Simulation summary

* reaction Ir(EtCp)(cod)* → Ir(cod)* + (EtCp)* on Ir(211), cod: 1,5-cyclooctadiene: rev-vdW-DF2 breaking Ir-C bond distance at the TS 2.62 Å, modulus of the imaginary harmonic frequency of the transition structure on a rigid slab 92 cm⁻¹, total net Bader charge of the adsorbed species in the TS geometry -0.03 e, zero-point energy correction to the forward activation energy -0.03 eV
* reaction Ir(CH₂CHCH)(CO)₃* → Ir(CO)₃* + CH₂CHCH* on Si-terminated IrSi(011) (axes b < a < c): rev-vdW-DF2 (remark: a lower path, on which other bonds change too, may exist) breaking Ir-C bond distance at the TS 2.35 Å, modulus of the imaginary harmonic frequency of the transition structure on a rigid slab 345 cm⁻¹, total net Bader charge of the adsorbed species in the TS geometry -1.87 e, zero-point energy correction to the forward activation energy -0.02 eV